Compound	Case	Theory	Remark	Initial-state In 1s core-level shift (CLS) from the mean In binding energy in the defect-free film [eV]	In 1s binding energy shift in the initial-state approximation, relative to the same atom without the defect [eV]
amorphous InGaZnO4 (cooled at 3 K/ps)	In atom (with a share of the trapped electrons; neighbours O at 2.06, 2.21, 2.41 and 2.42 Å; nearest metal In at 2.85 Å; 2.13 Å from the defect) at an O vacancy holding one H (charge -1; as H on metal; the missing O was bonded to 2 In, 1 Ga and 1 Zn; nearest metals In at 1.3 Å, In at 2.1 Å, Ga at 2.3 Å, Zn at 2.7 Å and Ga at 3.4 Å)	DFT-r2SCAN	not checked against measurements; a learned potential made the glass; metals trap two of the electrons, and in HSE06 such forms are almost never as stable as charge +1; without the cell's charged background, about 0.2 eV higher per unit of positive charge; with the core hole its sign may differ	0.31	0.36